According to HLE16, an ultrathin sheet of MnPbBr4 (space group P2/m) (2 layers thick) has an E_vac − E_CBM of 5.35 eV.